Task: estimate the HSE06 on r2SCAN geometries result for an O atom (bonded to 3 Ga; 2.60 Å from the defect) at interstitial H (charge -1; as a hydroxyl; nearest metals Ga at 2.5 Å, Ga at 2.6 Å, Zn at 2.6 Å, Ga at 2.8 Å and Zn at 2.9 Å) in a-InGaZnO4 (cooling rate 270 K/ps) (remark: such values missed their lab check; a learned potential made the glass; it may ionize in a larger cell; metals trap two of the electrons, and in HSE06 such forms are almost never as stable as charge +1).
Answer: ¹⁷O C_Q 4.94 MHz